Computed values

r²SCAN run on Al at the (213̄1) twin interface of hcp Ru, lowest-energy site, one solute atom per 0.93 nm² finished: shortest Al-Ru distance from the solute = 2.43 Å, Bader charge of the Al solute = 2.00 e, Voronoi volume of the Al solute = 14.1 Å³